Simulation summary

Crystal	Symmetry	Theory	Result
tetragonal La2YAl	P4/mmm	r2SCAN	nearest neighbours (La–La) 3.42 Å; nearest neighbours (Y–Al) 3.42 Å
CaSn2S3	P21/m	r2SCAN	nearest neighbours (Sn–S) 2.56 Å; nearest neighbours (Ca–S) 2.82 Å
Mg3Ni2IrIn3	P-62m	r2SCAN	nearest neighbours (Mg–Ir) 2.63 Å; nearest neighbours (Mg–Ni) 2.73 Å; nearest neighbours (Ni–In) 2.82 Å
SrPt3ZnB	P6/mmm	r2SCAN	nearest neighbours (Pt–B) 2.20 Å; nearest neighbours (Pt–Zn) 2.66 Å; nearest neighbours (Sr–Pt) 3.18 Å; nearest neighbours (Sr–Zn) 3.25 Å